| formula | space group | system | functional | remark | lowest optical phonon frequency at Γ (imaginary shown as negative) [1/cm] |
|---|---|---|---|---|---|
| La2ZnAl3 | R-3m | on the lattice of Sc2ZnAl3 | PET-MAD-S 1.6 (machine-learned potential) | - | 128.9 |
| NaRhF6 | R-3, rhombohedral | ε_biax = -1.6% in the (0001) plane | SevenNet-0 (machine-learned potential) | doubtful: it relaxed to a cell whose proportions differ from the given one's by over 8% | 45.49 |
| TiNbMoPt | F-43m, cubic | - | DFT-r2SCAN | - | 148.6 |
| MgAgIn | F-43m, cubic | - | optPBE-vdW | - | 123.0 |